Calculated properties

When the neutral point defect Vac_Sr in As4Ba2In2Sr [#2] (36-site supercell, all Δμ = 0 relative to the elemental phases) is calculated with r2SCAN+SOC (remark: doubtful: it includes the strain energy of another functional's geometry), the E_f is 4.05 eV.
We ran r2SCAN meta-GGA on the neutral point defect Vac_Sn in Cu4In3Sn [#25] (32-site supercell, all Δμ = 0 relative to the elemental phases) and found that its E_f is 1.17 eV.